Compound  Space group  Functional  Remark  Result
Na6Pb3P4S16  R3m  DFT-r2SCAN  -  largest phonon frequency in the Brillouin zone 569 cm-1; highest LO phonon frequency at Γ 568 cm-1; mean phonon frequency 214 cm-1; Θ_D from the first moment of the phonon DOS 410 K; width of the largest phonon bandgap 114 cm-1; zero-point energy correction 39.8 meV atom⁻¹
AgCu2MnS4  I-42m  DFT-r2SCAN  -  largest phonon frequency in the Brillouin zone 373 cm-1; mean phonon frequency 187 cm-1; Θ_D from the first moment of the phonon DOS 359 K; width of the largest phonon bandgap 58 cm-1; zero-point energy correction 34.8 meV atom⁻¹; specific heat at constant volume at 298 K 0.438 J/(g K)
CaAuAs  P63/mmc  DFT-r2SCAN  may be too low, without LO-TO splitting  largest phonon frequency in the Brillouin zone 229 cm-1
BaLa2Ta2N6  I4/mmm  DFT-r2SCAN  may be too low, without LO-TO splitting  largest phonon frequency in the Brillouin zone 889 cm-1
CaPbMnCl6  P-31c  r2SCAN+U+rVV10  -  largest phonon frequency in the Brillouin zone 296 cm-1; mean phonon frequency 142 cm-1; Θ_D from the first moment of the phonon DOS 273 K; width of the largest phonon bandgap 0 cm-1; zero-point energy correction 26.4 meV atom⁻¹; specific heat at constant volume at 298 K 0.415 J/(g K)
C14 CrBe2  -  DFT-r2SCAN  -  largest phonon frequency in the Brillouin zone 797 cm-1; mean phonon frequency 444 cm-1; Θ_D from the first moment of the phonon DOS 852 K; width of the largest phonon bandgap 73 cm-1; zero-point energy correction 82.6 meV atom⁻¹; specific heat at constant volume at 298 K 0.731 J/(g K)
Cu2Cr3TiS8  R-3m  DFT-r2SCAN  -  largest phonon frequency in the Brillouin zone 394 cm-1; mean phonon frequency 235 cm-1; Θ_D from the first moment of the phonon DOS 451 K; width of the largest phonon bandgap 16 cm-1; zero-point energy correction 43.7 meV atom⁻¹; specific heat at constant volume at 298 K 0.528 J/(g K)
HfTaVO6  P42nm  r2SCAN+U  -  largest phonon frequency in the Brillouin zone 838 cm-1; mean phonon frequency 362 cm-1; Θ_D from the first moment of the phonon DOS 695 K; width of the largest phonon bandgap 28 cm-1; zero-point energy correction 67.4 meV atom⁻¹; specific heat at constant volume at 298 K 0.337 J/(g K)